First-principles data

## CsCrO2 (space group I-42d)
r2SCAN+U results
largest atomic magnetic moment: 2.40 μB
spontaneous magnetization: 0.48 T
magnitude of the spin polarisation of the Fermi-level density of states: 100 %
energetic preference for ferromagnetism over the lowest-lying alternative ordering: 33 meV per magnetic atom